Computed values

orthorhombic SnSi₂GeO₈ in Pmmm, orthorhombic
functional: GGA-PBEsol
remark: doubtful: the cell and its end members may not have kept one structure
energy of mixing from SnSi3O8 and SnGe3O8 in the Pmmm structure: 35.69 meV/atom